First-principles data

compound & case & functional & remark & result \\
\hline
HfO2:Sn (polar orthorhombic, Pca2_1) with Sn on 3.12% of cation sites and 3.12% of O sites vacant, the vacancies uncompensated & 0 GPa, Hf31SnO62 quasirandom supercell, single configuration & HSE06 on r2SCAN+rVV10 geometries & not checked against measurements & calculated VBM–CBM gap (counting any defect levels) 2.52 eV \\
a (111) superlattice of perovskite SrTiO3 and BaTiO3 & 2 and 2 cation planes in turn, stress-free, space group Cm & DD-PBE0 on r2SCAN+rVV10 geometries & not checked against measurements & calculated VBM–CBM gap 3.56 eV \\